C2H7N3S2 in P-1, #2 by rVV10 (remark: doubtful: two programs disagree under rVV10) -> hole mass (harmonic mean over directions) 3.831 m_e
MoBaO4 in I41/a, #88, pressurized to 16 GPa by PBEsol -> hole mass (harmonic mean over directions) 2.531 m_e
Zn3Se2Te in P3m1 by LDA -> hole mass (harmonic mean over directions) 0.216 m_e
LaBa2SbO6 in R-3, #148, (0001) in-plane biaxial strain of -0.5% by rSCAN -> hole mass (harmonic mean over directions) 7.565 m_e, energy relative to the unstrained cell 0.642 meV/atom, mean in-plane stress, positive in tension -1.079 GPa
KBaHgBi in F-43m by optB88-vdW -> hole mass (harmonic mean over directions) 0.444 m_e
C5FeO5 in C2/c, #15, pressurized to 4 GPa by r2SCAN+D3(BJ) (remark: doubtful) -> hole mass (harmonic mean over directions) 5.240 m_e
H8NC3Cl in P21/c, #14, +2.4% [010] uniaxial strain by r2SCAN -> hole mass (harmonic mean over directions) 3.249 m_e
Sn5Ge3O8 in P4mm by rev-vdW-DF2 -> hole mass (harmonic mean over directions) 2.134 m_e
Be2Zn3S5 in R3m by r2SCAN -> hole mass (harmonic mean over directions) 0.521 m_e
Ga5P2As2Sb in C2, #5 by r2SCAN -> hole mass (harmonic mean over directions) 0.173 m_e, shear modulus (Hill average) 48.17 GPa, Young's modulus (Hill average) 118.5 GPa, Poisson's ratio (Hill average) 0.230, Vickers hardness (empirical estimate) 7.274 GPa
C3H9In in P42/n, #86, pressurized to 4.5 GPa by mTASK -> hole mass (harmonic mean over directions) 1.316 m_e
GeS2 in P42/nmc, at 2 GPa by mTASK -> hole mass (harmonic mean over directions) 1.170 m_e
CH6BF4N3 in R3m, #160, pressurized to 6 GPa by rVV10 -> hole mass (harmonic mean over directions) 2.553 m_e
C18H24N2O4 in P-1 by r2SCAN+D3(BJ) -> hole mass (harmonic mean over directions) 1.456 m_e
GaAlSc2N4 in Pm, #6, pressurized to 10 GPa by PBEsol -> hole mass (harmonic mean over directions) 0.421 m_e
Cd4SnSiO8 in P2/m, at 3 GPa by LAK -> hole mass (harmonic mean over directions) 5.764 m_e